Computed values

When orthorhombic ordered Hf₀.₅Ti₂.₅Co₂Li₃ in Amm2, no. 38 is calculated with OFR2 (remark: doubtful: it includes the strain energy of another functional's geometry), the formation energy referenced to the P6̄2m phases of Hf₃Co₂Li₃ and Ti₃Co₂Li₃ is 7.416 meV atom⁻¹.